Simulation summary

We ran r²SCAN+rVV10 on cubic SrHg (110) on a rhombohedral InF3 (01-12) substrate (remark: this method failed a lab check: work of separation) and found that its work of interfacial separation is 2.27 J/m².
We ran r²SCAN+rVV10 with HSE06 band edges on the wurtz-stannite Cu2CdSiS4 (010)/trigonal HfS2 (0001) heterojunction and found that its valence band offset of Cu2CdSiS4 with respect to HfS2 is 0.82 eV and its conduction band offset of Cu2CdSiS4 with respect to HfS2 is 1.33 eV.
When the wurtz-stannite Cu2ZnSiS4 (010)/orthorhombic Rb2S3 (110) heterojunction is calculated with r²SCAN+rVV10 with HSE06 band edges, the valence band offset of Cu2ZnSiS4 with respect to Rb2S3 is -0.33 eV and the conduction band offset of Cu2ZnSiS4 with respect to Rb2S3 is -0.03 eV.
When tetragonal SrMoO4 (001) on a rhombohedral La4Ti3O12 (10-14) substrate is calculated with r²SCAN+rVV10, the work of interfacial separation is 0.99 J/m², the d_min (film–substrate) is 2.35 angstrom and the interfacial dipole energy is 0.79 eV.
When PdSn4 on a ZnO (10-10) substrate is calculated with r²SCAN with HSE06 band edges (remark: this method failed its lab check), the Schottky barrier Φn is -0.14 eV and the Schottky barrier Φp is 2.64 eV.
We ran r²SCAN+rVV10 on Cmce Ga(001) on P4/nmm SnO(001) (remark: this method failed a lab check: work of separation) and found that its work of interfacial separation is 0.36 J/m².
We ran r²SCAN+rVV10 with HSE06 band edges on the hexagonal GaS (0001)/trigonal SrMg2Sb2 (0001) heterojunction and found that its valence band offset of GaS with respect to SrMg2Sb2 is -2.12 eV and its conduction band offset of GaS with respect to SrMg2Sb2 is -1.13 eV.
When the Pt (110)/MoTe2 monolayer junction is calculated with r²SCAN+rVV10 with HSE06 band edges (remark: this method failed a lab check: a barrier's change between two contacts, against spectra), the Schottky barrier Φn is 0.82 eV and the Schottky barrier Φp is 0.555 eV.
We ran r²SCAN+rVV10 with HSE06 band edges on hexagonal Ho (0001)/rhombohedral RbNdO2 (0001) (remark: this method failed a lab check: a barrier's change between two metals on one substrate; 4f levels left out) and found that its Schottky barrier Φn is 4.03 eV and its Schottky barrier Φp is 0.76 eV.
When orthorhombic BaAu2P4 (001) on a defect chalcopyrite ZnAl2Se4 (100) substrate is calculated with r²SCAN+rVV10, the d_min (film–substrate) is 2.30 angstrom.
When fcc Co (100)/cubic CoAl2O4 (100) is calculated with r²SCAN+rVV10 with HSE06 band edges (remark: this method failed a lab check: a barrier's change between two metals on one substrate), the Schottky barrier Φn is 2.92 eV and the Schottky barrier Φp is 2.17 eV.
We ran r²SCAN+rVV10 on tetragonal Cs2HgO2 (101) on an orthorhombic In4Se3 (010) substrate and found that its work of interfacial separation is 0.44 J/m², its d_min (film–substrate) is 2.16 angstrom and its interfacial dipole energy is -2.80 eV.